First-principles data

1. W self-diffusion along the Σ19 (116)[1-10] symmetric tilt grain boundary in bcc W: RPBE (remark: the same calculation in r2SCAN missed its lab check; may depend on the cell's width) self-interstitial migration barrier along [33-1] (W) 2.81 eV